Calculated properties

Calculations on ordered Hf0.5Zr0.5B2 (Immm) with PBEsol yield a bulk modulus of 256 GPa.
Calculations on CsKSe (P4_2/mmc) with r2SCAN yield a bulk modulus of 15 GPa.
Calculations on AgCuCdSiS4 (I-4) with HSE06 yield a bulk modulus of 67 GPa.
Calculations on BeZn2S2Se (P3m1) with PET-MAD-S 1.6 (machine-learned potential) yield a bulk modulus of 75 GPa.
Calculations on ordered Ba1.5Sr0.5TeBr2 (Pm) with rVV10 yield a bulk modulus of 19 GPa.
With PBEsol, we obtain for ZrPt2O6 (P-31m) a bulk modulus of 220 GPa.
With PET-OMat-S (machine-learned potential), we obtain for In3Ga2AlP6 (P-4m2) a bulk modulus of 68 GPa.
Calculations on HgGeSe (P3m1) with PBEsol yield a bulk modulus of 27 GPa.
Calculations on Ba2SrIn3Sn3H3 (R3) with PBEsol yield a bulk modulus of 38 GPa.
Calculations on CdP2O6 (P-31m) with PET-MAD-S 1.6 (machine-learned potential) yield a bulk modulus of 183 GPa.
Calculations on ordered La3Sn0.5Si0.5C (Fm-3m) with PBEsol yield a bulk modulus of 66 GPa.
Calculations on Ca2Zn3Se3TeS (Cm) with PBEsol yield a bulk modulus of 44 GPa.
With PET-OMAD-S (machine-learned potential), we obtain for ordered CuIn0.5Ga0.5O2 (P2/m) a bulk modulus of 146 GPa.
Calculations on SrMgInAl2 (Imm2) with PBEsol yield a bulk modulus of 48 GPa.
With rVV10, we obtain for ordered Hf0.5Zr0.5SnS4 (C2/m) a bulk modulus of 37 GPa.
Calculations on AlZn2SbSO5 (P1) with MACE-MPA-0+D3(BJ) (machine-learned potential) yield a bulk modulus of 135 GPa.
With SevenNet-0 (machine-learned potential), we obtain for AlGa2B2P5 (Imm2) a bulk modulus of 88 GPa.
Calculations on ordered Sn0.2Si0.8 (C2/m) with r2SCAN yield a bulk modulus of 82 GPa.
With PBEsol, we obtain for Ba2Bi2O2TeS2 (C2/m) a bulk modulus of 29 GPa.
Calculations on WRu3Co2 (P-6m2) with PBEsol yield a bulk modulus of 295 GPa.
Calculations on ordered Na0.5Cs0.5TaS2 (P-3m1) with PBEsol yield a bulk modulus of 82 GPa.
Calculations on CuSiAsSe (R3m) with SevenNet-0 (machine-learned potential) yield a bulk modulus of 64 GPa.
Calculations on ordered Mg0.5Zn0.5Se0.375S0.625 (P1) with PET-OMat-S+D3(BJ) (machine-learned potential) yield a bulk modulus of 62 GPa.
Calculations on Sc6BCSn2 (Fm-3m) with PBEsol yield a bulk modulus of 99 GPa.